r2SCAN+U+rVV10 gives Fe5Li3Na2O10 [R-3m, No. 166] a formation energy of -1.87 eV/atom.

r²SCAN predicts that Ni9Pd2B10 [C2/m] has a formation energy of -0.22 eV/atom.

r²SCAN predicts that HgLi2SiC2 [I-42d, No. 122] has a formation energy of 0.30 eV/atom.

r²SCAN gives IrCo [Pmma, No. 51] a formation energy of 0.04 eV/atom.

r²SCAN predicts that PbSn3Mo4O16 [Pm] has a formation energy of -1.89 eV/atom.

GGA-PBEsol predicts that MgPd3Te4 [P-3m1] has a formation energy of -0.44 eV/atom.

r²SCAN predicts that Ga4VTi3 [Pmma, No. 51] has a formation energy of -0.47 eV/atom.

r2SCAN+rVV10 gives MgZnBe2Te4 [C2221] a formation energy of -0.53 eV/atom.

r²SCAN gives Co2Ir3 [C2/m] a formation energy of 0.04 eV/atom.

r2SCAN+rVV10 gives Be3Cd4MgTe8 [P-4, No. 81] a formation energy of -0.54 eV/atom.

r2SCAN+rVV10 gives Mo3TaCsSe6S2 [P-6m2, No. 187] a formation energy of -0.98 eV/atom.

r²SCAN predicts that sodium calcium pyrophosphate [P-1, No. 2] has a formation energy of -2.69 eV/atom.

r²SCAN predicts that Ag2BiCu4O8 [P2/m] has a formation energy of -0.62 eV/atom.

HSE06+D3 predicts that InKS2 [C2/c, No. 15] has a formation energy of -1.13 eV/atom.

r²SCAN predicts that Pt6Hf2B [Fm-3m, No. 225] has a formation energy of -0.79 eV/atom.

r²SCAN predicts that Zr35La [P-6m2, No. 187] has a formation energy of 0.02 eV/atom.

r²SCAN predicts that Co2Ir3Zn3 [P-6m2] has a formation energy of -0.04 eV/atom.

r²SCAN gives Al3Be2Mg2Li3S10 [I-42d, No. 122] a formation energy of -1.44 eV/atom.

r²SCAN predicts that CdAg2SiS4 [P21/c, No. 14] has a formation energy of -0.55 eV/atom.

r²SCAN predicts that NiRh3 [Pm-3m] has a formation energy of 0.02 eV/atom.

r²SCAN gives Bi4Si3Se12 [I-43d, No. 220] a formation energy of -0.30 eV/atom.

r²SCAN gives CaBaLiKH6 [F-43m, No. 216] a formation energy of -0.49 eV/atom.

r2SCAN+rVV10 gives Ga2MgLuSrSe6F [P312, No. 149] a formation energy of -1.61 eV/atom.

r2SCAN+rVV10 predicts that Bi2Pb2Te5 [P-3m1, No. 164] has a formation energy of -0.30 eV/atom. In the lab, it shows a formation enthalpy of -225 kJ/mol, or -0.259 eV/atom.

r²SCAN gives TaNb2N3 [P-6m2] a formation energy of -1.33 eV/atom.

r²SCAN gives AlLiC [P42/mmc, No. 131] (nonmagnetic calculation) a formation energy of -0.02 eV/atom.

r2SCAN+U predicts that potassium nickel phosphate [Pna21, No. 33] has a formation energy of -2.20 eV/atom.

r²SCAN gives AlCoSm [Pnma, No. 62] a formation energy of -0.29 eV/atom.

r2SCAN+rVV10 predicts that Hf6Ga3Ge7Te2 [I-4m2] has a formation energy of -0.60 eV/atom.

r2SCAN+rVV10 predicts that SiAs4Te7 [P-3m1, No. 164] has a formation energy of 0.04 eV/atom.

r2SCAN+U predicts that W2Mg3O10 [Pbcn, No. 60] has a formation energy of -2.36 eV/atom.

r²SCAN gives Pd5LaTe2 [I4/mmm, No. 139] a formation energy of -0.40 eV/atom.